## SiH2(GeH3)-H cluster modelling SiGe, with its Si-H bond oxidized by CH3C(O)OOH + HF in aqueous solution, extra explicit H2O: 3, etchant: 1 M and preassociated, oxidation: multistep
ωB97M-V/SMD//B3LYP-D4 results
remark: this method missed its lab check
largest free energy barrier at 25 °C measured from the reactants or any preceding minimum: 139.6 kJ mol⁻¹
base-10 logarithm of the per-bond Eyring rate in s⁻¹ at 25 °C and a pre-associated etchant concentration of 1 mol L⁻¹: -11.7

## hydrolytic Si–N scission by the acid H3O⁺(aq) in a SiF3-N(SiH3)2 cluster representing silicon nitride, explicit solvation by 2 further H2O, 1 mol dm⁻³ etchant, by an associative mechanism
LC-ωPBE-D3(BJ)/SMD//B3LYP-D4 results
remark: this method missed its lab check; the change with temperature is unreliable; ωB97M-V's Si-N barriers are far below those from measured etch rates
log₁₀(k_TST/s⁻¹) per bond (80 °C, [etchant] = 1 M): 0.8
log₁₀(k_TST/s⁻¹) per bond (160 °C, [etchant] = 1 M): 1.1